Computed values

compound, symmetry, case, theory, remark, result
Br2 I1 V1, "Ama2, orthorhombic", up-up-down-down magnetic structure, r²SCAN+D3(BJ), -, maximum local spin moment 1.820 μ_B; relative energy (FM start = 0) 20.63 meV per V atom
Fe1 La2 Li1 O6, "R3̄, rhombohedral", "-3% biaxial strain parallel to (112̄0), zero out-of-plane strain", r²SCAN+rVV10, not the ground state, maximum local spin moment 2.385 μ_B; energy difference ΔE with respect to the unstrained lattice 23.50 meV/atom; mean in-plane stress σ∥ (positive = tensile) -12.40 GPa